Simulation summary

Within r2SCAN meta-GGA, RbCu$_2$I$_3$ [Cmcm] is found to have a K$_0$ of 14 GPa. Within r2SCAN meta-GGA, WNi$_5$Cu$_3$ [Amm2] is found to have a K$_0$ of 216 GPa. Within r2SCAN meta-GGA, ScTiSi [P4/nmm] is found to have a K$_0$ of 102 GPa. Within r2SCAN meta-GGA, Zr$_2$Be$_{15}$Al$_2$ [R-3m] is found to have a K$_0$ of 126 GPa. Within r2SCAN meta-GGA, PbTa$_7$O$_{19}$ [C2] is found to have a K$_0$ of 191 GPa. Ca$_2$PbF$_6$ [P-6] was studied in r2SCAN meta-GGA, where its K$_0$ equals 95 GPa. Within r2SCAN meta-GGA, Sc$_4$Ag$_3$Zn$_3$ [P4/mmm] is found to have a K$_0$ of 87 GPa. Cs$_2$CuNbOTe$_3$ [P2$_1$/c] was studied in r2SCAN meta-GGA, where its K$_0$ equals 16 GPa.